DFT results

crystal  space group  system  theory  ħω of F (softer of two modes perpendicular to the path, fixed host) [meV]  energy ħω of the higher of the two F modes transverse to the diffusion path (frozen lattice) [meV]
Ti5Si3  P63/mcm  F migration by the interstitial mechanism, at the highest saddle for diffusion in three dimensions, F next to 2 Si and 3 Ti  r2SCAN meta-GGA  37  44